First-principles data

According to r²SCAN+rVV10, RbTl2TaCl8 (space group P2/m, #10) has a ΔE(VB1–VB2) of 0.39 eV. According to r2SCAN, ZrCoPt2 (space group P4/mmm, #123) has a volume of 15 Å3/atom. At the HSE06 level, HgAuO2 (space group P-1, #2) shows a theoretical direct band gap of 1.79 eV, a theoretical band gap with SOC of 1.33 eV and a theoretical direct gap E_g,dir with spin-orbit coupling included of 1.77 eV. At the r²SCAN+rVV10 level, ordered Sn0.5Ge0.5Te (space group Pm, #6) shows a dE_g/dP of -63.7 meV/GPa, a theoretical change in band gap per unit volumetric strain of 2.14 eV, a theoretical slope of the minimum direct gap vs. ln(V/V_0) of 2.14 eV and a bulk modulus B of 33.5 GPa. According to r²SCAN+U shifted to the HSE06 gap, AuV2O6 (space group P-1) has a refractive index for 589 nm light polarised at an angle of 31° to the b-axis of 2.02, a refractive index at 589 nm in a direction 28° from the a axis of 2.25 and a n (λ = 589 nm, E at 43° to c) of 3.14. According to r²SCAN+rVV10, Rb3Au2TlSb2 (space group Pm, #6) has a DOS effective mass m_d* of the conduction band of 0.72 m_0, an effective density of states in the conduction band at room temperature of 1.5e+19 cm^-3, an energy separation to the next conduction band of 0.73 eV, an effective mass of holes of 0.44 m_0, a hole DOS effective mass of 0.45 m_0 and an effective valence band density of states (300 K) of 7.7e+18 cm^-3. According to r²SCAN+rVV10, C2H6Cd (space group P2_1/c, #14) has an effective mass of holes in a direction inclined at 4° to [101] of 1.1 m_0, a hole effective mass along the b axis of 1.5 m_0 and an effective mass of holes in a direction inclined at 13° to [10−1] of 4.4 m_0. At the r2SCAN level, Sc4GeAs2S (space group P2/m, #10) shows a R at λ = 450 nm of 40 %, a R at λ = 550 nm of 41 %, a R at λ = 633 nm of 41 % and a R at λ = 650 nm of 40 %. At the r2SCAN level, La2Cu4Ge3As (space group P4mm) shows a density of states at the Fermi energy of 0.15 per eV per atom. According to HSE06, Rb2PuO2Cl4 (space group C2/m, #12) has a theoretical energy gap of 2.8 eV. According to r²SCAN+rVV10, Cr(O2)F4 (space group P-1) has a shear modulus G of 9.5 GPa, an E-modulus of 24.7 GPa, a Poisson's ratio σ of 0.30, a D_calc of 2.92 g/cc, a bulk modulus B of 15.4 GPa and a Ranganathan–Ostoja-Starzewski anisotropy index of 8.1. At the r2SCAN level, Ca3Rh7B2 (space group R-3m, #166) shows an average atomic basin volume of calcium from Bader analysis of 12.8 Å3, an average atomic basin volume of rhodium from Bader analysis of 19.1 Å3 and an average atomic basin volume of boron from Bader analysis of 7.2 Å3.